Computed values

MgYLu (No. 5) by DFT (PBEsol) → average distance between Y and its 12 nearest neighbours 3.380 Å, average distance between Lu and its 12 nearest neighbours 3.379 Å